First-principles data

Task: estimate the GGA-PBEsol result for Al3N2P (space group #157).
Answer: elastic constant C13 79.36 GPa, elastic constant C33 269.7 GPa, elastic constant C44 65.11 GPa, Poisson's ratio (Hill average) 0.276, Vickers hardness (empirical estimate) 11.30 GPa and longitudinal speed of sound in a polycrystal 9.094 km/s

Task: estimate the GGA-PBEsol result for CoBi (space group #194).
Answer: elastic constant C13 91.81 GPa, elastic constant C33 199.6 GPa, elastic constant C44 82.07 GPa, Poisson's ratio (Hill average) 0.291, longitudinal speed of sound in a polycrystal 4.072 km/s and transverse speed of sound in a polycrystal 2.212 km/s

Q: What does GGA-PBEsol give for SrSn2Te3 (space group #164)?
A: The elastic constant C13 is 33.56 GPa, the elastic constant C33 is 64.53 GPa, the elastic constant C44 is 40.73 GPa, the Poisson's ratio (Hill average) is 0.254, the longitudinal speed of sound in a polycrystal is 3.580 km/s and the transverse speed of sound in a polycrystal is 2.056 km/s.

Q: What does HSE give for Ti2WPd (space group #123)?
A: The elastic constant C13 is 121.3 GPa, the elastic constant C33 is 291.4 GPa, the elastic constant C44 is 54.07 GPa, the Poisson's ratio (Hill average) is 0.356, the longitudinal speed of sound in a polycrystal is 5.087 km/s and the transverse speed of sound in a polycrystal is 2.408 km/s.